Computed values

amorphous indium-gallium oxide (1:1 In:Ga), O atom (bonded to 2 In and 1 Ga; 2.66 Å from the defect) at an O vacancy with one H 2.5 Å away (charge -1; as H on metal; the missing O was bonded to 3 In; the metals nearest to the vacant site are In at 1.6 Å, In at 1.9 Å, In at 2.2 Å, Ga at 3.2 Å and In at 3.5 Å); HSE06 on r²SCAN geometries (remark: such values missed their lab check; a learned potential made the glass; metals trap two of the electrons, and in HSE06 such forms are almost never as stable as charge +1); C_Q (e²qQ/h) of ¹⁷O 5.53 MHz
amorphous Ga-Zn oxide (Ga:Zn = 1:5), O atom (bonded to 1 Ga and 3 Zn; 3.36 Å from the defect) (the higher in coupling of 2 such) at an O vacancy (charge +2; the missing O was bonded to 2 Ga and 1 Zn; nearest metals Ga at 1.9 Å, Zn at 2.2 Å, Zn at 3.3 Å, Zn at 3.5 Å and Zn at 3.5 Å); LAK on r²SCAN geometries (remark: such values missed their lab check; a learned potential made the glass; includes a lasting rearrangement of the glass); C_Q (e²qQ/h) of ¹⁷O 2.20 MHz
amorphous indium-gallium oxide (1:2 In:Ga), O atom (bonded to 3 Ga; 3.78 Å from the defect) at an O vacancy (charge +2; the missing O was bonded to 1 In and 2 Ga; nearest metals Ga at 2.4 Å, In at 2.5 Å, Ga at 2.5 Å, In at 3.1 Å and Ga at 3.6 Å); LAK on r²SCAN geometries (remark: such values missed their lab check; a learned potential made the glass; includes a lasting rearrangement of the glass); C_Q (e²qQ/h) of ¹⁷O 6.45 MHz
amorphous indium-zinc oxide (2:1 In:Zn), O atom (bonded to 4 Zn at 1.89 to 2.02 Å), defect-free, quenched sample 3; HSE06 on r²SCAN geometries (remark: such values missed their lab check; a learned potential made the glass); C_Q (e²qQ/h) of ¹⁷O 2.16 MHz
amorphous In-Ga-Zn oxide (In:Ga:Zn = 2:3:1), O atom (bonded to 2 In and 1 Ga; 2.68 Å from the defect) at interstitial H (charge +1; as a hydroxyl; nearest metals Ga at 2.4 Å, Ga at 2.7 Å, Ga at 2.7 Å, Ga at 3.4 Å and In at 3.5 Å); LAK on r²SCAN geometries (remark: such values missed their lab check; a learned potential made the glass); C_Q (e²qQ/h) of ¹⁷O 3.96 MHz
amorphous gallium-zinc oxide (5:1 Ga:Zn), O atom (bonded to 2 Ga and 1 Zn; 3.37 Å from the defect) at interstitial H (charge -1; as a hydroxyl; nearest metals Ga at 2.4 Å, Ga at 2.5 Å, Zn at 2.8 Å, Ga at 2.9 Å and Ga at 3.0 Å); HSE06 on r²SCAN geometries (remark: such values missed their lab check; a learned potential made the glass; metals trap two of the electrons; includes a lasting rearrangement of the glass); C_Q (e²qQ/h) of ¹⁷O 5.91 MHz
amorphous indium gallium zinc oxide with an atomic ratio of In:Ga:Zn = 1:2:1, O atom (of a hydroxyl; neighbours Ga at 1.88 Å (which has 4 O), In at 2.21 Å (6 O); H at 1.000 Å; 1.0 Å from the defect) at interstitial H (charge +1; as a hydroxyl; nearest metals Ga at 2.3 Å, In at 2.6 Å, Ga at 2.8 Å, Ga at 2.8 Å and Ga at 2.9 Å); r²SCAN (remark: such values missed their lab check; a learned potential made the glass); C_Q (e²qQ/h) of ¹⁷O 5.18 MHz; η (EFG) 0.67
amorphous gallium-zinc oxide (2:1 Ga:Zn), O atom (bonded to 2 Ga and 1 Zn; 3.13 Å from the defect) at interstitial H (charge +1; as a hydroxyl; nearest metals Ga at 2.3 Å, Zn at 2.6 Å, Zn at 2.6 Å, Ga at 3.1 Å and Zn at 3.1 Å); r²SCAN (remark: such values missed their lab check; a learned potential made the glass); C_Q (e²qQ/h) of ¹⁷O 3.70 MHz; η (EFG) 0.84